Calculated properties

Task: estimate the DFT-r2SCAN result for Sc4FePd3 in P4/mmm (remark: metallic, and in good metals electrons carry most of the heat).
Answer: bulk over shear modulus 3.32, longitudinal sound speed 4.61 km/s, transverse sound speed 2.14 km/s, mean sound speed 2.41 km/s, Debye temperature 276 K and minimum lattice thermal conductivity 0.73 W/(m K)